Simulation summary

hexagonal dinickel silicide(0001) surface, no spin by r2SCAN -> γ_surf 1.9 J m⁻²
dicesium pentasulfide (space group P2_12_12_1) by r2SCAN+rVV10 -> bulk modulus 14 GPa
CaNi2Zn3(21-30) surface (space group P6/mmm), no spin by r2SCAN -> γ_surf 1.4 J m⁻²
9R Li (space group R-3m), (01-15) surface by r2SCAN -> γ_surf 0.5 J m⁻²